compound & system & functional & remark & result \\
\hline
Si(100)-(2×1) surface with every surface dimer terminated by one I per atom & etch step (*Si)2(*SiI)SiI + Br(g) → (*Si)2SiIBr + *SiI• (Br• breaking the Si-Si dimer bond), simulation cell with a 1.18 nm² cross-section parallel to the surface & transition-state theory on RPBE//r2SCAN+rVV10 & r2SCAN+rVV10 missed its lab check on barriers; includes the strain of a crowded layer; semilocal DFT tends to lower or remove radicals' barriers & log10 of the rate constant of crossing the barrier in s⁻¹ (from the adsorbed state, 25 °C) -14.4; log10 of the rate constant of crossing the barrier in s⁻¹ (from the adsorbed state, 250 °C) -3.2; log10 of the rate constant of crossing the barrier in s⁻¹ (from the adsorbed state, 600 °C) 2.8 \\
α-cristobalite SiO2(101) surface with 4.9 single silanol groups/nm² & reaction Sn-O-H* + ZrCl4 → Sn-O-ZrCl3* + HCl (next cycle's ligand exchange; following O-H* + SnCl4 → O-SnCl3* + HCl and then O-SnCl3* + H2O → O-SnCl2(OH)* + HCl and then O-SnCl2(OH)* + H2O → O-SnCl(OH)2* + HCl and then O-SnCl(OH)2* + H2O → O-Sn(OH)3* + HCl; the grafted Sn is bonded to one O and one OH of the surface), calculated in a cell of 1.63 square nanometers & transition-state theory on rev-vdW-DF2//r2SCAN+rVV10 & r2SCAN+rVV10 missed its lab check on barriers; a lower path may exist; the products lie above the transition state; the starting surface has a lower form & log10 of the rate constant of crossing the barrier in s⁻¹ (from the adsorbed state, 100 °C) 1.5; log10 of the rate constant of crossing the barrier in s⁻¹ (from the adsorbed state, 200 °C) 4.0; log10 of the rate constant of crossing the barrier in s⁻¹ (from the adsorbed state, 300 °C) 5.7; log10 of the rate constant of crossing the barrier in s⁻¹ (from the adsorbed state, 400 °C) 6.8 \\
hydrogen-passivated (2×1) reconstruction of the germanium (001) surface, outside the reaction site & reaction AsH2* + H* → AsH* + H2(g) (elimination from an adsorbed fragment; the group's H leaves with the other site's H) at the two atoms of one dimer (Ge-AsH2 and Ge-H), cell cross-section 2.56 nm² parallel to the surface & transition-state theory on r2SCAN+rVV10 & not checked against measurements & log10 of the rate constant of crossing the barrier in s⁻¹ (300 °C) -0.9; log10 of the rate constant of crossing the barrier in s⁻¹ (400 °C) 1.3; log10 of the rate constant of crossing the barrier in s⁻¹ (500 °C) 3.0 \\
hydroxylated (0001) surface of α-Al2O3 with a bridging OH density of 15.3 nm⁻² & reaction O-H* + Sb(OEt)3 → O-Sb(OEt)2* + EtOH (first ligand exchange), cell cross-section 1.37 nm² parallel to the surface & transition-state theory on HSE06-D3(BJ)//r2SCAN+rVV10 & r2SCAN+rVV10 missed its lab check on barriers & log10 of the rate constant of crossing the barrier in s⁻¹ (from the adsorbed state, 100 °C) 4.0; log10 of the rate constant of crossing the barrier in s⁻¹ (from the adsorbed state, 200 °C) 5.8; log10 of the rate constant of crossing the barrier in s⁻¹ (from the adsorbed state, 300 °C) 7.0; log10 of the rate constant of crossing the barrier in s⁻¹ (from the adsorbed state, 400 °C) 7.8 \\
otherwise H-saturated 3C-SiC(001)-2×1 slab & reaction AlCl3(g) → AlCl2* + Cl* (dissociative adsorption) at the two atoms of one dimer (bare Si and bare Si), cell cross-section 1.52 nm² parallel to the surface & transition-state theory on r2SCAN+rVV10 & this method missed its lab check on barriers; a higher saddle may lie on the way; the saddle covers only a later part of the step & log10 of the rate constant of crossing the barrier in s⁻¹ (from the start of the path, 1100 °C) 12.2; log10 of the rate constant of crossing the barrier in s⁻¹ (from the start of the path, 1350 °C) 12.3; log10 of the rate constant of crossing the barrier in s⁻¹ (from the start of the path, 1600 °C) 12.3 \\
clean copper (111) surface & reaction WCl4* → WCl3* + Cl* (further dissociation; following WCl5 → WCl4* + Cl*; the grafted W is bonded to seven Cu of the surface), cell cross-section 0.88 nm² parallel to the surface & transition-state theory on rev-vdW-DF2//r2SCAN+rVV10 & not checked against measurements & log10 of the rate constant of crossing the barrier in s⁻¹ (100 °C) 9.3; log10 of the rate constant of crossing the barrier in s⁻¹ (200 °C) 10.1; log10 of the rate constant of crossing the barrier in s⁻¹ (300 °C) 10.7; log10 of the rate constant of crossing the barrier in s⁻¹ (400 °C) 11.1 \\
otherwise H-covered Si(110) & reaction CH3* + H* → CH4(g) (recombinative desorption) at two top atoms that face each other across a trough (Ge-CH3 and Ge-H), 1.25 nm² cell & transition-state theory on RPBE//r2SCAN+rVV10 & r2SCAN+rVV10 missed its lab check on barriers; a state with two lone dangling bonds may have a lower, spin-polarized form & log10 of the rate constant of crossing the barrier in s⁻¹ (from the start of the path, 400 °C) -2.9; log10 of the rate constant of crossing the barrier in s⁻¹ (from the start of the path, 600 °C) 0.8; log10 of the rate constant of crossing the barrier in s⁻¹ (from the start of the path, 800 °C) 3.1; log10 of the rate constant of crossing the barrier in s⁻¹ (from the start of the path, 1000 °C) 4.7 \\
hydroxylated monoclinic HfO2(-111), with 2.3 terminal OH and 2.3 bridging OH per nm² & reaction O-H* + O-ZrCl3* → (O)2ZrCl2* + HCl (later ligand exchange; following O-H* + ZrCl4 → O-ZrCl3* + HCl; the grafted Zr is bonded to two O and one OH of the surface), 1.31 nm² cell & transition-state theory on rev-vdW-DF2//r2SCAN+rVV10 & r2SCAN+rVV10 missed its lab check on barriers; a lower path may exist; the products lie above the transition state & log10 of the rate constant of crossing the barrier in s⁻¹ (100 °C) -5.2; log10 of the rate constant of crossing the barrier in s⁻¹ (200 °C) -1.3; log10 of the rate constant of crossing the barrier in s⁻¹ (300 °C) 1.3; log10 of the rate constant of crossing the barrier in s⁻¹ (400 °C) 3.1 \\